Calculated properties

orthorhombic YIrSn in Pnma, r2SCAN structure, axes b < a < c by LAK => product of bulk resistivity and electron mean free path for current along a, with constant mean free path 13.2 ×10⁻¹⁶ Ω m², ρλ along the b axis at constant λ 16.3 ×10⁻¹⁶ Ω m², resistivity–mean free path product for transport along c, constant-λ approximation 31.9 ×10⁻¹⁶ Ω m², ρλ product (constant mean free path, from the direction-averaged conductivity) 17.8 ×10⁻¹⁶ Ω m²
wurtzite GaN, P at the N position, charge 0, C3v symmetry, local vibrational mode: the highest of 2, 2-fold degenerate, in a phonon gap by HSE06 at r2SCAN's lattice (remark: its lab check passed, but had no case like this) => wave number within the harmonic approximation 479 cm⁻¹
polar orthorhombic HfO$_2$ (space group 29) with cation-site Dy at 6.25% and compensating O vacancies on 1.56% of the O sublattice, stress-free, one quasi-random Hf30Dy2O63 cell by DFT (r2SCAN) (remark: not checked against measurements) => orientationally averaged ε$_∞$ 4.65
formation of cyclo[CCCHCHCH]* and H* from cyclo[CCHCHCHCH]* on the Si termination of PtSi(011) (lattice constants b < a < c) by rev-vdW-DF2 => TS C···H distance (bond cleavage) 1.62 Å, ν‡ (magnitude of the imaginary frequency, fixed slab) 785 cm⁻¹, q$_{Bader}$(ads) at the TS -1.39 e, E$_{ZPE}$(TS) − E$_{ZPE}$(IS) -0.17 eV
CH$_3$CH(CH$_3$)NCHCHNH* dissociation to CH$_3$CH(CH$_3$)NCHCHN* + H* on the NiSi(111) surface exposing both Ni and Si by r2SCAN+rVV10//rev-vdW-DF2 (remark: the same calculation in rev-vdW-DF2 missed its lab check) => apparent activation energy relative to the gas-phase reactant -2.67 eV
layer of atomically adsorbed zirconium on the Si termination of ZrSi$_2$(021) (axis convention c < a < b), 0.92 nm² cell by RPBE//rev-vdW-DF2 (remark: not checked against measurements; may include the slab's own magnetism) => E$_{form}$ per adsorbate (mean, 9.8 nm⁻², μ_Zr = bulk Zr) -0.30 eV
2H-AlN, Bi at the Al position by DFT (r2SCAN) => nearest-neighbour Bi–N distance, charge state -1 2.25 Å, off-center displacement of Bi (charge state -1) 0.27 Å, nearest-neighbour Bi–N distance, charge state -2 2.27 Å, off-center displacement of Bi (charge state -2) 0.40 Å
monoclinic ordered Hf$_{0.5}$Zr$_{0.5}$O$_2$ in Pc, complex formed by Al at the Zr position and N at the O position, an ordered alloy, in its lowest form at each charge by hybrid DFT (HSE06) (remark: the supercell may bias an open shell's anisotropy; not checked against measurements) => ΔE$_{form}$ at ε$_{vol}$ = -1.5% (hydrostatic), q = -1, E$_F$ at VBM -26 meV, ΔE$_{form}$ at ε$_{vol}$ = +1.5% (hydrostatic), q = -1, E$_F$ at VBM 16 meV, change in defect formation energy at -2% biaxial strain in the (001) plane for charge state -1, with the Fermi level at the VBM -143 meV, change in defect formation energy at +2% biaxial strain in the (001) plane for charge state -1, with the Fermi level at the VBM 14 meV, ΔE^f (q = -1, E$_F$ = E$_v$, σ ∥ [100], ε = -1%) -10 meV, ΔE^f (q = -1, E$_F$ = E$_v$, σ ∥ [100], ε = +1%) -5 meV